Simulation summary

Calculations on BFe₂Ni (Pnma) with DFT (r2SCAN) yield a calculated energy gap of 0.00 eV.

With DFT (r2SCAN), we obtain for a (100)-cut slab of FeNiPt₂ (ca. 9 Å thick, outermost iron exchanged for ruthenium) a calculated energy gap of 0.00 eV.

With hybrid DFT (HSE06), we obtain for Al₄As₃InSb₂ (Cm) a calculated energy gap of 1.74 eV.

With HISS, we obtain for ordered Sr₀.₅Ca₀.₅O₂ (C2/m) a calculated energy gap of 5.33 eV.

Calculations on a (100)-oriented surface of Co₃NiPt₄ (I4/mmm) (d_slab = 3.8 Å) with hybrid DFT (HSE06) yield a calculated energy gap of 0.00 eV.

With SOGGA, we obtain for a (010)-oriented surface of C₂N₂Ti₅V₃ (Cm) (d_slab = 6.8 Å) a calculated energy gap of 0.00 eV.

Calculations on a (11-20)-oriented surface of AsC₂InV₄ (P-6m2) (d_slab = 6.0 Å) with hybrid DFT (HSE06) yield a calculated energy gap of 0.00 eV.

Calculations on CdLa₂O₂PSbZn (I2₁2₁2₁) with hybrid DFT (HSE06) yield a calculated energy gap of 1.40 eV.

Calculations on a (110)-oriented surface of MoRh₂Zn (P4/mmm) (d_slab = 5.9 Å) with hybrid DFT (HSE06) yield a calculated energy gap of 0.00 eV.

With vdW-DF-cx, we obtain for a (010)-oriented surface of MnGa₂O₄ (manganese gallate) (C2/m) (d_slab = 7.5 Å) (remark: not the ground state) a calculated energy gap of 0.50 eV.

With DFT-PBEsol, we obtain for a (001)-cut slab of CoNi (t_film ≈ 8 Å, surface ∥ parent {10-11}_hex) a calculated energy gap of 0.00 eV.

With rVV10, we obtain for ZrS2I2 (P-1) a calculated energy gap of 1.12 eV.